Computed values

formula & space group & system & method & result \\
\hline
orthorhombic Sr3Fe2O5 & Immm, orthorhombic & - & r²SCAN & volume 14.4 Å³ per atom \\
orthorhombic AlVMoO7 & Pnma, orthorhombic & element: O & HSE06, with a core hole & range of the O 1s binding energies over the sites in HSE06 0.39 eV \\